DFT results

Calculations on the (100) surface of Be8Ge8BiP15 (space group P1) with DFT (r2SCAN) yield a specific surface energy of 1.03 J m-2.

With r2SCAN+rVV10, we obtain for the (0001) K7Sc15S18 surface (space group R-3, #148) a specific surface energy of 0.13 J m-2.

Calculations on the (0 0 1) ordered Cu3Ta0.2Nb0.8S4 surface (space group P-4, #81) with DFT (r2SCAN) yield a specific surface energy of 0.52 J m-2.

With r2SCAN+rVV10, we obtain for the (0 1 1) Sc2TeSe2 surface (space group Immm, #71) a specific surface energy of 0.46 J m-2.

Calculations on the (11-23) surface of NiAg4Sn4 (space group P-6m2) (no spin) with DFT (r2SCAN) yield a specific surface energy of 0.77 J m-2.

With r2SCAN+rVV10, we obtain for the (101) surface of BiPtO (space group P4/nmm) a specific surface energy of 0.61 J m-2.

With DFT (r2SCAN), we obtain for the (1 0 -1) LiTa4Os5 surface (space group C2/m, #12) a specific surface energy of 3.11 J m-2.

Calculations on the (1 1 -2) ordered NdGa0.5Al0.5O3 surface (space group P21/c, #14) with DFT (r2SCAN) yield a specific surface energy of 1.41 J m-2.

With DFT (r2SCAN), we obtain for the (10-12) Ta2CP surface (space group P63/mmc, #194) a specific surface energy of 2.22 J m-2.

Calculations on a (1 2 0) slab of Ca8Ga12O25(O2) (space group Amm2, #38) with DFT (r2SCAN) yield a specific surface energy of 1.36 J m-2.

With DFT (r2SCAN), we obtain for the (40-1) surface of Hf3Au4Sn4 (space group Cm) (remark: may be polar) a specific surface energy of 1.30 J m-2.

Calculations on the (2 0 1) FeB-type TiB surface with DFT (r2SCAN) yield a specific surface energy of 3.28 J m-2.